Formula & Symmetry & System & Functional & Remark & Terrace-to-step segregation energy (lowest-energy site on each, positive for enrichment at steps) [eV] & Shift in step-edge energy per unit length for terrace-to-step transfer of palladium [meV/Å] & log₁₀ of the step/terrace Boltzmann population ratio per site at 25 °C (lowest-energy site of each, dilute limit) & log₁₀ of the step/terrace Boltzmann population ratio per site at 200 °C (lowest-energy site of each, dilute limit) & log₁₀ of the step/terrace Boltzmann population ratio per site at 400 °C (lowest-energy site of each, dilute limit) \\
\hline
cubic Cu (copper) & Fm$\bar{3}$m & foreign Pd atom on the (111) crystal face, close-packed A step (square microfacet), unreconstructed vicinal (557) surface, terrace width 12.4 Å, one Pd per 7.6 Å of step length & r2SCAN+rVV10 on rescaled PBEsol geometries & this method missed its lab check; the binding is too near zero to tell its sign & 0.05 & -6 & 0.8 & 0.5 & 0.4 \\